Computed values

Q: What does rev-vdW-DF2 give for the cleavage reaction N₂H₄(a) → 2 NH₂(a) on the CO-covered Mo(321) facet (9.0 CO per square nanometre) (1.11 nm² cell) (remark: the layer has a lower arrangement that the search missed; counts from the reactant's rearranged layer; the search may have missed a lower arrangement of the layer)?
A: The N-N distance in the transition state (breaking bond) is 1.85 Å, the magnitude of the transition state's imaginary frequency (rigid slab) is 507 cm-1, the net Bader charge on the adsorbate in the transition state is -0.05 e and the zero-point correction to the forward barrier is -0.12 eV.

Q: What does HSE06 (relaxed in HSE06) give for one F atom replacing one O atom in amorphous Ga-Zn oxide (Ga:Zn atomic ratio 5:1) (at an O site originally bonded to Ga at 1.84 Å, Ga at 1.88 Å, Ga at 1.90 Å, Fermi level at the conduction band minimum, against ½F2 and ½O2) (remark: a learned potential made the glass; not checked against measurements; one site in one model; includes a lasting rearrangement of the glass)?
A: The formation energy (charge -1) is 0.33 eV.

Task: estimate the r2SCAN+rVV10 result for MoOCl₄ adsorbed on Si(111)-(1×1)-H with monolayer H termination of the top Si atoms (coverage 0.87 per nm², intact) (remark: the gap nearly closes, so it's sensitive to the cell and method).
Answer: net Bader charge on the adsorbate -0.36 e, vacuum level shift on adsorption 1.35 eV and magnitude of the adsorbate's Hirshfeld spin moment 0.38 μB

Task: estimate the optB88-vdW//rev-vdW-DF2 result for CH₃C(CH₃)NH* → CH₃C(CH₃)N* + H* on the Al-terminated Ni₂Al₃(101̄1) surface (remark: the same calculation in rev-vdW-DF2 missed its lab check; the surface itself rearranges).
Answer: activation barrier from the adsorbed reactant 1.55 eV and energy of the transition state relative to the gas-phase reactant -0.83 eV

Task: estimate the HSE result for Tc at the Ti position in tetragonal SrTiO₃ (charge +2, spin 1/2, about C1 symmetry, nucleus: O with 1 Tc at 1.88 Å, 1 Ti at 2.10 Å and 2 Sr at 2.75 to 2.76 Å, 1.88 Å from the atom with the most spin) (remark: some of the distortion may be the host's own).
Answer: isotropic ¹⁷O hyperfine coupling a -5.85 MHz, axial ¹⁷O hyperfine coupling b (A∥ = a + 2b) -16.0 MHz, net spin on the atom (in its Voronoi cell) 0.095 electrons, net s spin on the atom (in its PAW sphere) 0.001 electrons and net p spin on the atom (in its PAW sphere) 0.069 electrons

Q: What does r²SCAN give for an In atom (bonded to 6 O; 3.38 Å from the defect) at an O vacancy holding two H (charge 0; as two H on metals; the missing O was bonded to 4 In; nearest metals In at 2.2 Å, In at 2.2 Å, In at 2.3 Å, In at 2.4 Å and Ga at 3.7 Å) in amorphous In-Ga-O with In:Ga = 2:1 (remark: not checked against measurements; a learned potential made the glass; with the core hole its sign may differ)?
A: The initial-state In 1s binding-energy shift (relative to its element's mean in the defect-free film) is -0.19 eV and the initial-state In 1s binding-energy shift (relative to the same atom without the defect) is 0.10 eV.

Task: estimate the PBEsol ΔSCF on r2SCAN+rVV10 geometries result for an As atom (in AsH2; bonded to 2 H, and to 2 Al of the surface) of reacted AsH3 (split into AsH2 (on Al) and H (on N)) on clean AlN(101̄0) (coverage 1.08 per nm²) (remark: not checked against measurements; other products may be lower).
Answer: core-level As 3d5/2 binding-energy shift (relative to As bonded to 3 H in gaseous AsH3) -2.31 eV

Task: estimate the r²SCAN result for W at the Zr position in monoclinic ZrO₂ (remark: this charge state isn't settled).
Answer: distance from the W atom to its nearest neighbour, O (charge -3) 2.03 Å, displacement of the W atom from the lattice site (charge -3) 0.65 Å, distance from the W atom to its nearest neighbour, O (charge -4) 2.10 Å and displacement of the W atom from the lattice site (charge -4) 0.67 Å

Task: estimate the PBEsol on rescaled r2SCAN geometries result for the substitutional-interstitial Ta-N pair (Ta on the Ru site) in Ru (space group P6₃/mmc) (96-site supercell, 4.29 Å apart, sharing 1 host neighbour, N beside 6 Ru) (remark: not checked against measurements; may not be converged with the k-mesh).
Answer: binding energy (positive if they attract) -0.017 eV

Task: estimate the PBE0-D3(BJ) on r2SCAN+rVV10 geometries result for the reaction Si-CH3 + H2S → Si-SH + CH4 of one molecule with one Si-CH3 bond in Si₂₇C₁₈O₄₅H₅₄ model of porous organosilicate glass (SiCOH) with two methyls for every three silicon atoms (at one 1.84 Å bond picked as typical, with the attacked Si bonded to O at 1.62, O at 1.62, O at 1.64 and C at 1.84 Å, and the leaving C to H at 1.09, H at 1.09, H at 1.10 and Si at 1.84 Å at angles of 111°, 111° and 111° to the bond) (remark: the same calculation in r2SCAN+rVV10 missed its lab check on reaction energies; the glass is a bond-switching model).
Answer: reaction energy (from the free gas and the empty glass, with the by-product removed to the gas, negative if favourable) -0.65 eV

Task: estimate the r²SCAN result for a free-standing (101) nanofilm (thickness 1.12 nm) of CuAl₂ (space group I4/mcm) (18 atomic layers, both faces Al-terminated and cut 0.34 Å above the next Cu layer, with 4.3 H atoms/nm² adsorbed in an ordered layer on the top face, 300 K, current along [010]) (remark: not checked against measurements; for the clean film: partly reconstructed from the ideal cut).
Answer: ratio to the clean film's ballistic conductance (along the same crystal direction) 0.831

Task: estimate the r²SCAN result for In (space group I4/mmm) (body-centred tetragonal structure, in shear on (011) along [1-11], other stresses relaxed) (remark: in r2SCAN the structure is unstable, or nearly so, even before it's strained).
Answer: shear modulus (at small strain) 4.7 GPa

Task: estimate the ωB97X-D3(BJ) result for the transition state of the gas-phase ligand exchange SiH2I2 + BBr3 → SiHBrI2 + BHBr2 (singlet path).
Answer: magnitude of the imaginary frequency 119 cm-1, Si-B distance (additional bond between the two reactants) 2.54 Å, Si-B Mayer bond order (additional bond between the two reactants) 0.12 and total Hirshfeld charge on the first reactant's atoms 0.13 e

Task: estimate the r²SCAN result for an O atom (bonded to 2 In and 2 Zn; 2.78 Å from the defect) at an O vacancy holding one H (charge +1; as H on metal; the missing O was bonded to 2 In and 2 Zn; nearest metals Zn at 1.8 Å, In at 2.0 Å, In at 2.5 Å, Zn at 2.7 Å and In at 3.5 Å) in amorphous In-Ga-Zn-O (In:Ga:Zn = 2:1:3) (remark: not checked against measurements; a learned potential made the glass; without the cell's charged background, about 0.2 eV higher per unit of positive charge; with the core hole its sign may differ).
Answer: initial-state O 1s binding-energy shift (relative to its element's mean in the defect-free film) -0.12 eV and initial-state O 1s binding-energy shift (relative to the same atom without the defect) 0.09 eV

Task: estimate the GGA-PBEsol result for P21/c Hf₀.₅Zr₀.₅O₂ with 12.5% of the cations replaced by Ce (clamped to the polar phase's (001) plane at 0% biaxial strain, in its own lowest orientation, one quasi-random Hf14Zr14Ce4O64 cell) (remark: not checked against measurements).
Answer: energy relative to the polar Pca21 film -22.1 meV per formula unit

Q: What does GGA-PBEsol give for the band of the C-H stretch of CH3 bonded to Si (the higher in wavenumber of 2 such; one mode per cell) at the reacting site after the step SiMe3Cl → SiMe3* + Cl* on α-Al₂O₃(0001) surface without adsorbates (1.4 nm² cell) (remark: such values missed their lab check in r2SCAN+rVV10; other bonds also changed, which the equation doesn't show; the product may have lower forms)?
A: The harmonic wavenumber is 2966 cm-1.

Q: What does PBEsol on r2SCAN geometries give for Sn diffusing by the vacancy mechanism in HfN (space group Fm3̄m) (on N's site, paired with a vacancy of N) (remark: not checked against measurements; activation energies built on it missed their lab check)?
A: The migration barrier (in all three dimensions) is 3.23 eV and the top of the highest hop in which the guest moves (above the lowest guest-vacancy pair) is 2.79 eV.

Task: estimate the r2SCAN+rVV10 result for the reaction B-C + HBr → B-Br + H-C of one molecule with one B-C bond in amorphous SiBCN with 8% H (modelled as Si28B24N54C8H10) (at one 1.72 Å bond picked for a low transition state, with the attacked B bonded to 1 N and 2 C, and the leaving C to 4 B at angles of 87°, 109° and 119° to the bond, in the product) (remark: the glass is a bond-switching model; the molecule splits at another bond first).
Answer: Bader charge of the attacked B 1.96 e, Bader charge of the leaving C -1.99 e, Bader charge of the molecule's Br -0.56 e and Bader charge of the transferred H 0.02 e

Task: estimate the HSE06 on r2SCAN geometries result for an O atom (bonded to 1 In and 3 Ga; to 3 Ga without the defect; 3.57 Å from the defect) at an O vacancy (charge 0; the missing O was bonded to 1 In, 1 Ga and 1 Zn; nearest metals Zn at 2.1 Å, In at 2.3 Å, Ga at 2.5 Å, Ga at 2.6 Å and Zn at 3.2 Å) in amorphous In-Ga-Zn-O (In:Ga:Zn = 3:2:1) (remark: such values missed their lab check; a learned potential made the glass).
Answer: quadrupole coupling C_Q of ¹⁷O 4.23 MHz

Task: estimate the HSE result for Au in an interstitial position in alpha-Ga₂O₃ (space group R3̄c) (remark: a lower state may be missing; a charge may not be stable; the guest may have taken a host atom's site; this method missed its lab check on levels).
Answer: zero phonon line (electron capture at charge +3) 2.34 eV, relaxation energy (electron capture at charge +3) 1.59 eV, mean phonon energy (electron capture at charge +3) 73 meV, lower bound on the Huang Rhys factor (electron capture at charge +3) 21.9 and classical barrier to nonradiative capture (electron capture at charge +3) 0.09 eV

Task: estimate the r²SCAN result for heavily doped InGaZnO₄ (R3m) in which 1.4×10²¹ cerium atoms per cm³ replace 11.1% of the zinc atoms (crystal with Ga and Zn in separate layers, periodic array of neutral dopants, at the undoped r2SCAN lattice, site symmetry m) (remark: not checked against measurements).
Answer: magnetic moment per dopant 0.90 μB

Q: What does r2SCAN with half a core hole give for an O atom (of a hydroxyl; neighbours Ga at 1.90 Å (which has 4 O), Ga at 2.05 Å (5 O); H at 0.984 Å; 0.98 Å from the defect) at interstitial H (charge +1; as a hydroxyl; nearest metals Ga at 2.4 Å, Ga at 2.4 Å, Ga at 2.8 Å, Zn at 3.0 Å and Ga at 3.1 Å) in amorphous In-Ga-Zn-O (In:Ga:Zn = 1:4:1) (remark: such values missed their lab check; a learned potential made the glass)?
A: The shift of the onset of the O K-edge absorption (relative to the same atom without the defect) is 1.69 eV and the shift of the centroid of the O K-edge absorption (relative to the same atom without the defect) is 0.88 eV.

Q: What does TASK give for an ordinary Ge-Ge bond near the interface between GeO₂ and Ge(001) (model 2) (0.0 Å into the Ge from interface 1, at a site bonded to 3 Ge + 1 O) (remark: one site in one model; shallow levels aren't counted)?
A: The stable charge across the gap of Ge is 0.00 e.

Q: What does GGA-PBEsol give for a single Na adatom on Al(111) (remark: the same calculation in r2SCAN+rVV10 missed its lab check on barriers)?
A: The hopping diffusion barrier in the easiest direction is 0.010 eV.

Task: estimate the HISS result for Cu on Ga's site in CuAu-I ordered InGaAs2 (space group P-4m2) (net spin 1 μB at charge -1 and 0 μB at charge -2) (remark: such values missed their lab check).
Answer: emission width at 0 K (electron capture at charge -1) 0.10 eV and emission width at 0 K (hole capture at charge -2) 0.09 eV

Task: estimate the r2SCAN+rVV10 result for a (001)-oriented polar orthorhombic Hf₀.₅Zr₀.₅O₂ film (space group Pca2_1) between two short-circuited RuAl(110) electrodes (8 cation planes thick, ordered alloy, CsCl-type RuAl strained to fit the film, abrupt single-domain model, polarization counted from cubic fluorite, with 1/2 N added for each outermost cation at its top interface, polarized away from the top interface, at the interface that the polarization points away from) (remark: not checked against measurements).
Answer: areal density of contacts from the film's O to the electrode's Al 10.1 per nm², shortest length of contacts from the film's O to the electrode's Al 1.82 Å, mean length of contacts from the film's O to the electrode's Al 1.87 Å, areal density of contacts from the film's N to the electrode's Al 5.0 per nm², shortest length of contacts from the film's N to the electrode's Al 1.88 Å and mean length of contacts from the film's N to the electrode's Al 1.91 Å

Q: What does HSE give for an O vacancy with added 2 F near the interface of amorphous SiO2 on amorphous InGaZnO4 (5.6 Å into the amorphous SiO2 from interface 1) (remark: one site in one model; a lower state of another sort isn't counted; the defect moves or rebonds away from this site; not checked against measurements)?
A: The binding energy (positive if bound) relative to 2 separate atoms of interstitial F 3.8 Å into the amorphous SiO2 (Fermi level at the VBM of amorphous InGaZnO4) is 4.22 eV.

Task: estimate the r2SCAN+rVV10 result for the reaction Si-O + HBr → Si-Br + H-O of one molecule with one Si-O bond in hydrogen-free a-SiOC containing 9 at.% carbon (Si₄₂C₁₀O₆₄ cell) (at one 1.63 Å bond picked as typical, with the attacked Si bonded to 4 O, and the leaving O to 2 Si at an angle of 134° to the bond) (remark: this method missed its lab check on reaction energies; the glass is a bond-switching model; the attacked bond doesn't fully break).
Answer: reaction energy (from the free gas and the empty glass, negative if favourable) 1.30 eV

Q: What does HISS give for interstitial oxygen near the 4H-SiC(112̄0)/SiO₂ interface (1.4 Å into the 4H-SiC from interface 1, bonded to 2 Si at charge +2, bonded to 3 Si at charge -2) (remark: one site in one model; includes a wider rearrangement of the stack; its rebonding leaves an atom further out short of a bond; the defect moves or rebonds away from this site; the same calculation in HSE06 missed its lab check)?
A: The transition level above valence band of 4H-SiC (+2/+1) is 0.09 eV and the transition level above valence band of 4H-SiC (+1/0) is 1.33 eV.

Q: What does HSE06 on r2SCAN geometries give for an O atom (bonded to 2 Ga and 2 Zn at 1.88 to 2.03 Å) in amorphous Ga-Zn-O with Ga:Zn = 1:1 (defect-free, quenched sample 3) (remark: such values missed their lab check; a learned potential made the glass)?
A: The quadrupole coupling C_Q of ¹⁷O is 1.53 MHz.

Q: What does HSE06 on r2SCAN geometries give for a Ga atom (bonded to 4 O; 3.34 Å from the defect) at an O vacancy (charge +2; the missing O was bonded to 3 In and 1 Ga; nearest metals In at 2.1 Å, Ga at 2.4 Å, In at 2.5 Å, In at 2.7 Å and Ga at 3.3 Å) in amorphous In-Ga-O with In:Ga = 3:1 (remark: such values missed their lab check; a learned potential made the glass)?
A: The quadrupole coupling C_Q of ⁷¹Ga is 11.1 MHz.

Q: What does PBEsol ΔSCF on r2SCAN+rVV10 geometries give for a Zn atom (in C2H5Zn; bonded to C, and to O and Ge of the surface) of reacted ZnEt2 (split into C2H5Zn (on Ge and O) and C2H5 (on Si)) on Si0.5Ge0.5(100), with OH on each dimer's Si and H on its Ge, on alternate sides of the row (coverage 0.82 per nm²) (remark: its lab check passed, but had no case like this; one random arrangement of the alloy; its calibration, in a metal, may not carry over; other products may be lower)?
A: The core-level Zn 2p3/2 binding energy (from the vacuum level of the adsorbate-free surface, calibrated to one measured line) is 1026.34 eV.